## Cu self-diffusion along the coincidence interface of Cu(111) with Ti-terminated TiN(111), 4:3 heterointerface supercell, azimuthal angle 30°, misfit strain of -2.4% and -2.4% accommodated in TiN
DFT-PBEsol results
remark: the same calculation in r2SCAN missed its lab check; an idealized interface
Cu vacancy migration energy along [-101]: 0.38 eV
Cu vacancy migration energy along [1-21]: 0.38 eV
Cu self-interstitial E<sub>m</sub> ∥ [-101]: 0.04 eV
Cu self-interstitial E<sub>m</sub> ∥ [1-21]: 0.04 eV